Calculated properties

[HSEsol] SnHgRb2Te4 [#121]: ε_s = 10.6